First-principles data

α-cristobalite SiO2(101) at a hydroxyl coverage of 4.9 nm⁻² (one OH per silanol Si), reaction O-H* + POCl3 → O-POCl2* + HCl (first ligand exchange), periodic cell with a 1.63 nm² cross section | RPBE//r²SCAN+rVV10 (remark: not checked against measurements) | ΔE_ads of the pre-reaction complex (negative when bound): -0.03 eV | reaction energy from separated reactants to separated products: -0.35 eV | ΔE (separated reactants → adsorbed products, before desorption): -0.29 eV | desorption energy of the gaseous byproduct: -0.06 eV
bixbyite In2O3 (Ia-3), Ga on In's site next to N on O's site, charge 0, spin 1/2, on the In site with 6 O at a mean 2.19 Å, about C1 symmetry, nucleus: O with 4 In at 2.15 to 2.22 Å, 2.88 Å from the atom with the most spin | r²SCAN on HSE06 geometries (remark: in a test radical the isotropic part was over 25% off the all-electron value) | isotropic hyperfine parameter a for ¹⁷O: -9.10 MHz | ¹⁷O anisotropic HFCC A_aniso (A∥ = A_iso + 2A_aniso): -6.15 MHz
NiSi2 (Fm-3m), Ge on Si's site near Si on Ni's site | DFT (r2SCAN) (remark: the real crystal may never be dilute in its defects) | defect relaxation volume (192-site supercell): 13.7 Å^3 | minimum interatomic distance between the defect atom and Ni: 2.39 Å | Bader charge on the Ge point-defect atom: 0.08 e
amorphous GaZnO_x (Ga/Zn = 1/1), O atom (bonded to 1 Ga and 2 Zn; 3.68 Å from the defect) at interstitial H (charge -1; as a hydroxyl; nearest metals Zn at 2.4 Å, Zn at 2.4 Å, Zn at 2.5 Å, Zn at 2.6 Å and Ga at 2.7 Å) | DFT (r2SCAN) (remark: not checked against measurements; a learned potential made the glass; metals trap two of the electrons; includes a lasting rearrangement of the glass; without the cell's charged background, about 0.2 eV higher per unit of positive charge; with the core hole its sign may differ) | O 1s XPS binding energy shift (initial-state approximation) referenced to the mean of all O sites in the defect-free film: -0.76 eV | defect-induced initial-state shift in the O 1s binding energy of the same atom: -0.17 eV
uncoated W2N(001) in the tetragonal β-Mo2N structure type, ordered monolayer of the thiol C10H5F17S (R-SH → RS* + ½ H2, R = 1H,1H,2H,2H-perfluorodecyl) | optB88-vdW on rev-vdW-DF2 geometries (remark: not checked against measurements; the uncoated surface has a lower, rebuilt form; a small difference, which magnifies errors) | ΔE per added molecule (2.18 → 2.73 molecules/nm², ΔE < 0 favorable): -3.7 eV | ΔE per added molecule (2.73 → 3.64 molecules/nm², ΔE < 0 favorable): -3.4 eV
interstitial Co atom in amorphous hydrogenated silicon carbonitride, a-SiCN:H, containing 21 at.% H, q = +2 e, Fermi level in mid-gap, arithmetic mean over the global-minimum sites of the cells | r²SCAN+rVV10 on r²SCAN geometries (remark: not checked against measurements; the glass is a bond-switching model; the guest binds to a flaw of the glass in some cells; the glass settled further in some cells) | solution energy referenced to bulk Co: 2.32 eV | incorporation energy relative to an isolated Co atom: -2.57 eV
4H-SiC, Pt incorporated on the Si sublattice (Pt_Si), 4H polytype, charge 0, spin 1, on the hexagonal site of Si, about Cs symmetry, nucleus: C with 3 Si at 1.85 to 1.90 Å and 1 Pt at 2.03 Å, 2.03 Å from the atom with the most spin, mean of 2 alike | r²SCAN on HSE06 geometries (remark: the ground state is unsure; in a test radical the isotropic part was over 25% off the all-electron value) | isotropic ¹³C hyperfine coupling constant: 7.09 MHz | dipolar ¹³C hyperfine coupling constant T (A∥ = a_iso + 2T): 4.64 MHz
bare Ge(100) slab with p(2×2) dimer buckling, Cl atom (bonded to Ge of the surface) of the adsorbed product of the step TiCl4 → TiCl3* + Cl*, at a coverage of 0.78/nm² | r²SCAN ΔSCF on r²SCAN+rVV10 geometries (remark: not checked against measurements; the product may have lower forms) | Cl 2p3/2 binding energy shift relative to Cl bonded to Ti in gas-phase TiCl4: -3.04 eV | initial-state component of the Cl 2p3/2 binding energy shift with respect to Cl bound to Ti in gaseous TiCl4: -1.17 eV | final-state component ΔE_final of the Cl 2p3/2 shift from Cl bonded to Ti in TiCl4 gas: -1.87 eV
initially bare Ag(111), after adsorbing 4.6 H per nm², 0.86 nm² cell | r²SCAN+rVV10 | initial-state mean Bader charge of the surface silver atoms that go on to bond 1 added H: -0.02 e | mean net atomic charge (Bader) after modification, surface Ag with 1 added H neighbours: 0.06 e | average backbond length to Ag before the modification for surface Ag bound to 1 of the added H (intact backbonds only): 2.881 Å | mean bond distance from surface Ag carrying 1 added H to its back-bonded Ag neighbours, intact bonds, after modification: 2.887 Å
bare monoclinic HfO2(-111), one impact of a neutral 50 eV Ne atom, incident along the normal, on a line that passes 0.80 Å from O 1.2 Å below the top and 1.59 Å from Hf 1.2 Å below the top, slab at 0 K, depths below the host's highest atom, negative above it | r²SCAN molecular dynamics (remark: one trajectory, not a mean) | distance from the projectile to the nearest atom at 16.7 fs: 1.44 Å | distance from the projectile to the nearest atom at 22.2 fs: 1.77 Å | distance from the projectile to the nearest atom at 93.9 fs: 2.26 Å | distance from the projectile to the nearest atom at 212.1 fs: 2.00 Å | distance from the projectile to the nearest atom at 327.9 fs: 2.16 Å | distance from the projectile to the nearest atom at 513.9 fs: 2.22 Å
gaseous AlO(OH), name: hydroxooxoaluminium | G0W0@ωB97X-D3(BJ)//ωB97X-D3(BJ) | ionisation energy of occupied level 1, counted from the highest, degenerate levels grouped: 10.1 eV
tetragonal PbTiO3(001) thin film (space group P4mm) with iridium (001) top and bottom electrodes shorted together, 16 cation-plane slab terminated by TiO2 at the bottom and PbO at the top, Ir electrodes (fcc) strained in-plane to the film, abrupt interfaces, single domain, P up (away from the bottom interface), planes counted starting at the interface P points away from | r²SCAN+rVV10 (remark: not checked against measurements) | polar cation–anion offset (out of plane, cation plane no. 7): 0.36 Å | polar cation–anion offset (out of plane, cation plane no. 8): 0.51 Å | polar cation–anion offset (out of plane, cation plane no. 9): 0.36 Å | polar cation–anion offset (out of plane, cation plane no. 10): 0.51 Å | polar cation–anion offset (out of plane, cation plane no. 11): 0.36 Å | polar cation–anion offset (out of plane, cation plane no. 12): 0.51 Å
reaction CoCp2(g) + 3 Al(C2H5)3(g) → CoAl(s) + 2 AlCp(g) + 6 C2H4(g) + 3 C2H6(g) + 3/2 H2(g) | rev-vdW-DF2 (remark: this method missed its lab check, putting depositions too far uphill) | electronic reaction energy ΔEr: 2.91 eV | Gibbs reaction energy at 200 °C, all gases at 1 bar each: -2.78 eV | Gibbs reaction energy at 300 °C, all gases at 1 bar each: -3.84 eV | Gibbs reaction energy at 400 °C, all gases at 1 bar each: -4.87 eV
uncovered Pt(111) surface, reaction SiH2Cl* → SiH2* + Cl* (further dissociation; following SiH2Cl2 → SiH2Cl* + Cl*; the grafted Si is bonded to one Pt of the surface), 1.07 nm² slab cell | rev-vdW-DF2//r²SCAN+rVV10 (remark: not checked against measurements; its electronic state is in doubt) | reaction energy ΔE: 0.12 eV | ΔEr (product at best site found): 0.09 eV
1st TS of Cd-S scission in CdS wet etching (etchant HCl, water solvent, cluster model Cd(OH)(H2O)2-SH), 3 further explicit waters, etchant at 1 mol/L, its parts already together, a path on which the metal first binds the new group; at this point: Cd-Cl forms | ωB97M-V/SMD//B3LYP-D4 | Wiberg bond index (WBI) for the Cd-S bond to the departing group: 0.37 | IAO partial charge of the central Cd: 1.47 e | intrinsic atomic orbital (IAO) charge of the departing sulfur: -0.77 e | Wiberg index for the partially formed Cd-Cl bond: 0.07
2H-AlN, Be-vacancy pair (Be_Al–V_N), charge 0, atom: Be with 3 N at 1.71 Å, part of the defect | r²SCAN ΔSCF (remark: such values missed their lab check, which had only other elements; functionals differ on Be's initial-state shifts) | initial-state term of ΔEB(Be 1s) (reference: Be on the Al site, defect charge -1): 0.50 eV | final-state component of the Be 1s CLS (vs. Be_Al with q = -1): 0.19 eV
a bilayer of GaSe-type Ga2SSe (S-Ga-Ga-Se from the bottom) on GaSe sliding from AbbA BccB to AbbA CaaC stacking, sites lettered from the bottom, anions in capitals, strained to a common lattice | rev-vdW-DF2 (remark: not checked against measurements; sensitive to the choice of valence shells) | interlayer binding energy (in AbbA BccB stacking): 15.57 meV/Å² | sliding barrier (out of AbbA BccB stacking): 15.95 meV per unit cell | sliding barrier per area (out of AbbA BccB stacking): 1.320 meV/Å² | sliding barrier (out of AbbA CaaC stacking): 13.20 meV per unit cell | peak interlayer shear stress (out of AbbA BccB stacking): 303 MPa
the fourth transition state in the aqueous cleavage of the Si-Si bond of SiF3-SiH(SiH3)2 (a cluster model of silicon) by OH⁻, 3 further explicit waters, etchant at 1 mol/L, associative path; at this point: H transfer | ωB97M-V/SMD//B3LYP-D4 | IAO partial charge of the central Si: 2.05 e | intrinsic atomic orbital (IAO) charge of the departing silicon: -0.30 e
Si (P63/mmc), cleavage on the (10-10) plane, hexagonal-diamond structure, cut between atomic planes 2.21 Å apart | DFT (r2SCAN) | rigid decohesion energy at an opening of 1.4 Å: 2.525 J m-2 | rigid decohesion energy at an opening of 1.9 Å: 2.883 J m-2 | rigid decohesion energy at an opening of 2.6 Å: 3.027 J m-2 | rigid decohesion energy at an opening of 3.6 Å: 3.076 J m-2 | rigid separation energy in the large-separation limit: 3.088 J m-2
a-InGaZnO (In:Ga:Zn = 1:3:2), mean spectrum of 8 random O atoms, pristine, quenched model 7, 1 eV broadening, energies calibrated against the measured ZnO peak | r²SCAN with a full core hole (remark: such values missed their lab check; a learned potential made the glass) | O K-edge absorption onset at a cross section of 0.25 Mb: 532.57 eV | centre of gravity of the oxygen K-edge X-ray absorption spectrum over 528–548 eV: 538.76 eV | location of the 1st of 2 maxima in the O K-edge absorption cross-section: 534.8 eV | energy of the 2nd of 2 maxima in the oxygen K-edge X-ray absorption spectrum: 537.7 eV
hexagonal La2O3 (P-3m1), N-N pair (N_O–N_O), charge +3, spin 1/2, on the O site with 4 La at a mean 2.39 Å and the O site with 4 La at a mean 2.39 Å, about Ci symmetry, nucleus: O with 4 La at 2.38 to 2.46 Å, 2.87 Å from the atom with the most spin, mean of 2 alike | r²SCAN on HSE06 geometries | ¹⁷O quadrupole coupling constant: -0.56 MHz | N↑ − N↓ in the atom's Voronoi cell: 0.014 electrons
Cl on O's site in amorphous In-Zn oxide (In:Zn = 1:5), mean over sites | DD-PBE0 (remark: a learned potential made the glass; not checked against measurements; a lower hop is often missed; one hop doesn't show how mobile it is; the sites that gave a value needn't be typical) | lowest energy barrier for one Cl jump between sites at charge state +1: 1.23 eV
the reaction HCHO* → CH2* + O* on Ir(111) precovered with 2.9 PF3 per nm², 1.03 nm² cell | harmonic transition-state theory on RPBE//rev-vdW-DF2 (remark: any barrier to entering the layer is left out) | decadic logarithm of the reactive sticking coefficient at 300 °C in the absence of blocking by the layer: -12.0
hydrogenated amorphous silicon carbide (SiC:H) with 42% H (modelled as Si40C44H60), reaction Si-C + HCl → Si-Cl + H-C of one molecule with one Si-C bond, at one 1.95 Å bond picked as typical, with the attacked Si bonded to 1 H and 3 C, and the leaving C to 4 Si at angles of 108°, 109° and 110° to the bond | r²SCAN+rVV10 (remark: not checked against measurements; the glass is a bond-switching model) | initial-state energy (molecule next to the bond) referenced to the free gas and the bare glass: 0.70 eV
bare wurtzite ZnO(10-10), ordered monolayer of the thiol C12H10S (R-SH → RS* + H*, R = biphenyl-4-yl, H* on a surface anion), 3.98 molecules per nm², 2 per cell | rev-vdW-DF2 | average number of bonds to the surface: 1.5 per molecule | mean molecule–substrate sulfur–zinc bond distance: 2.34 Å
a-InGaZnO (In:Ga:Zn = 1:4:1), O atom (bonded to 1 In, 2 Ga and 1 Zn; 3.37 Å from the defect) at an O vacancy (charge +2; the missing O was bonded to 2 Ga and 1 Zn; nearest metals Ga at 2.0 Å, Ga at 2.3 Å, Ga at 2.6 Å, Zn at 2.7 Å and In at 3.4 Å) | DFT (r2SCAN) (remark: such values missed their lab check; a learned potential made the glass; includes a lasting rearrangement of the glass) | C_Q (e²qQ/h) of ¹⁷O: -2.11 MHz | quadrupolar asymmetry: 0.52
bare MgO(100), ordered monolayer of the sulfonic acid C4H10O3S (R-SO3H → RSO3* + H*, R = butyl, H* on a surface anion) | r²SCAN+rVV10 on rev-vdW-DF2 geometries (remark: this kind of calculation missed its lab check) | surface coverage that minimizes the energy per molecule (out of 3.25, 3.79 and 4.55): 3.25 molecules/nm²
amorphous InGaO_x (In/Ga = 2/1), O atom (bonded to 3 In; to 3 In and 1 Ga without the defect; 1.57 Å from the defect) at interstitial H (charge +1; as a hydroxyl; nearest metals In at 2.3 Å, In at 2.5 Å, In at 2.8 Å, In at 2.8 Å and In at 2.8 Å) | HSE06 on r²SCAN geometries (remark: such values missed their lab check; a learned potential made the glass) | C_Q (e²qQ/h) of ¹⁷O: 3.83 MHz
the aqueous cleavage of the Si-O bond of Si(OSiH3)3-OSiH3 (a cluster model of SiO2) by two HF, 3 further explicit waters, etchant at 1 mol/L, its parts already together, associative path | LC-ωPBE-D3(BJ)/SMD//B3LYP-D4 (remark: this method missed its lab check) | Gibbs free energy of the reactant complex relative to the separated reactants at 25 °C: 36.1 kJ mol⁻¹ | Gibbs free energy of the first transition state (Si-F bond formation and H transfer) relative to the separated reactants at 25 °C: 71.2 kJ mol⁻¹ | Gibbs energy change from the separated reactants to the first intermediate (adduct) at 25 °C: 65.8 kJ mol⁻¹ | free energy of intermediate 2 (an adduct) with respect to the isolated reactants at 25 °C: 55.6 kJ mol⁻¹ | free energy of adduct intermediate IM3 with respect to the isolated reactants at 25 °C: 57.9 kJ mol⁻¹ | G(TS3, Si-O breaking) − ΣG(isolated reactants) at 25 °C: 60.6 kJ mol⁻¹
the reaction CoCp(CO)2* → CoCp(CO)* + CO* on Co/Si-terminated CoSi2(110) | harmonic transition-state theory on RPBE//rev-vdW-DF2 (remark: it probably has a faster way to split) | decadic logarithm of the forward rate coefficient in s⁻¹ at 200 °C: 8.3 | decadic logarithm of the forward rate coefficient in s⁻¹ at 300 °C: 9.2 | decadic logarithm of the forward rate coefficient in s⁻¹ at 400 °C: 9.7 | log10 of the reverse reaction rate per site in s⁻¹ at unit coverages and 300 °C: -3.8 | reactive sticking coefficient at 300 °C (log10): -6.8
fluorinated anatase TiO2(101) slab with 5.2 terminal F nm⁻² and 5.2 bridging F nm⁻², in which 5.2 O nm⁻² have been exchanged, each for 2 F, lateral cell area of 1.16 nm² | r²SCAN+rVV10 (remark: a rebuilt layer, which a real surface needn't reach) | vacuum-referenced VBM of the slab's upper half: -9.54 eV | conduction band minimum of the slab's upper half relative to vacuum: -6.68 eV
HF2⁻-mediated Si–Ge bond scission in the SiGe model cluster Si(OH)3-Ge(GeH3)3 in water, 3 additional explicit water molecules, 1 M etchant, associative mechanism | r²SCAN-D4/SMD//B3LYP-D4 (remark: this method missed its lab check; the change with temperature is unreliable; ωB97M-V's barriers for Ge and SiGe are far above those from measured etch rates) | common logarithm of the transition-state theory (TST) rate per bond per second in 1 molar etchant at 80 °C: 3.9